Computed values

| Crystal | Space group | System | Functional | Remark | G_ball [G₀] | G_ballistic/A [×10¹⁵ S/m²] | Sharvin conductance per unit area relative to the bulk value | Ratio of electrical conductivity to that of the bulk for a common constant relaxation time |
|---|---|---|---|---|---|---|---|---|
| HfSi2 | Cmcm | free-standing 1.3 nm diameter [001] nanowire, 30 atoms per repeat, as Hf10Si20, 300 K, current along the wire | PBEsol + non-self-consistent spin-orbit coupling on rescaled r²SCAN geometries | not checked against measurements | 5.75 | 0.338 | 0.812 | 0.404 |